Computed values

Ag4AuIn (C2/m) was studied in r²SCAN, where its elastic constant (C44) equals 38.4 GPa, its elastic constant (C55) equals 22.7 GPa, its elastic constant (C66) equals 38.8 GPa, its elastic constant (C15) equals 14.6 GPa, its elastic constant (C25) equals -1.1 GPa and its elastic constant (C35) equals -16.9 GPa.
Within r²SCAN, monoclinic ordered AuGa0.5Al0.5 (P21/c, #14) is found to have a resistivity times mean free path along worst axis of 19.9 ×10⁻¹⁶ Ω m².
Within r²SCAN, monoclinic NaGaTeO5 (C2/c, #15) is found to have an electron density of states mass of 0.40 m_e, an effective density of conduction states at 300 K of 6.3e+18 per cm³, a distance to the next conduction band of 2.68 eV, a hole mass of 2.5 m_e, a hole density of states mass of 2.4 m_e and an effective density of valence states at 300 K of 9.5e+19 per cm³.
Within r2SCAN shifted to the HSE06 gap + spin-orbit coupling, tetragonal lanthanum oxyiodide (P4/nmm, #129) is found to have a refractive index at long wavelengths of 2.10, an electronic permittivity of 4.40, a refractive index at 589 nm of 2.16, a birefringence at long wavelengths of 0.080, a birefringence at 589 nm of 0.087 and a Abbe number of 27.
monoclinic Ti4Ta4Nb3 (C2/m, #12) was studied in r²SCAN, where its mean Bader basin volume (Ti) equals 12.2 Å³, its mean Bader basin volume (Ta) equals 21.4 Å³ and its mean Bader basin volume (Nb) equals 20.1 Å³.
Within r2SCAN+U+rVV10, CdI2-type cobalt dioxide is found to have a quadrupole coupling size (O) of 1.59 MHz and a highest NQR line (O) of 0.477 MHz.
Within r²SCAN, tetragonal TaNi2Zn (P4/mmm, #123) is found to have a plasma frequency of 5.46 eV, a rms Fermi velocity of 5.23 ×10⁵ m/s, a resistivity times mean free path of 9.03 ×10⁻¹⁶ Ω m², a lowest plasma frequency of 4.73 eV, a highest plasma frequency of 5.80 eV and a resistivity times mean free path along best axis of 7.63 ×10⁻¹⁶ Ω m².
NaAgCaCl4 (Imma) was studied in HSE06, where its calculated band gap equals 4.93 eV.